First-principles data

r²SCAN+D4 gives the (0001) surface of Cu2Y2Se [R-3m] a WF of 4.29 eV.
DFT (r2SCAN) gives the (0 1 0) surface of PdCa3Si3 [Cmcm] a WF of 2.12 eV.
DFT (r2SCAN) gives the (2 1 3) surface of Zn2RuSc [I4/mmm] a WF of 3.85 eV.
DFT (r2SCAN) predicts that the (2 1 1) surface of antiperovskite SnLa3N has a WF of 2.40 eV.